{"formula": "AsBaRu", "sg": "P4/nmm, #129", "case": "+1% isotropic strain within the (001) plane", "xc": "PBEsol", "minimum optical phonon frequency ω_min at the Γ point (imaginary modes negative) [cm^-1]": 65.02}
{"formula": "Al2NP", "sg": "P3m1, #156", "xc": "GAM", "minimum optical phonon frequency ω_min at the Γ point (imaginary modes negative) [cm^-1]": 161.7}
{"formula": "AlCuPtTa", "sg": "F-43m, #216", "xc": "MACE-MPA-0 (machine-learned potential)", "minimum optical phonon frequency ω_min at the Γ point (imaginary modes negative) [cm^-1]": 88.49}
{"formula": "BaHMgP", "sg": "P6_3mc, #186", "case": "-1% isotropic strain within the (0001) plane", "xc": "PBEsol+D3(BJ)+SOC", "minimum optical phonon frequency ω_min at the Γ point (imaginary modes negative) [cm^-1]": 70.45}